Simulation summary

At the EAM (force field) level, Co5Ni4Cu2Ag (Cm) (remark: doubtful: the cells may differ in a second way, such as a distortion that only some of them made, so their differences needn't come from the stated change) shows an energy of mixing from Co5Ni4Cu3 and Co5Ni4Ag3 in the Cm structure of 20.50 meV/atom.